Calculated properties

According to r2SCAN+rVV10, the ligand transfer O* + TiF4 → O-TiF3* + F*, which hands F to a top Zr atom (originally bonded to 6 O) on clean (1̄11) facet of m-ZrO₂ (simulation cell with a 1.33 nm² cross-section parallel to the surface) has a length of the newly formed F-Zr bond in the product of 1.93 Å and a length of the newly formed Ti-O bond in the product of 2.12 Å.